DFT results

## amorphous Si40C44H60 (SiC:H, [H] = 42 at.%), reaction Si-CH3 + H2S → Si-SH + CH4 of one molecule with one Si-CH3 bond, one 1.87 Å Si–C bond chosen for a low transition state, attacked Si bonded to 1 H and 3 C, leaving C bonded to 3 H and 1 Si at 107°, 112° and 114° to the bond
rev-vdW-DF2 on r2SCAN+rVV10 geometries results
remark: the same calculation in r2SCAN+rVV10 missed its lab check on reaction energies; the glass is a bond-switching model
ΔE_rxn (vs. free molecule + empty glass, by-product removed to the gas phase, negative = favourable): -0.80 eV

## one P atom on free-standing pristine monolayer 1H-WS2, at the transition state for passing through
RPBE-D3(0) on r2SCAN+rVV10 geometries results
remark: the spin state depends on the k-mesh
net spin magnetisation: 1 μB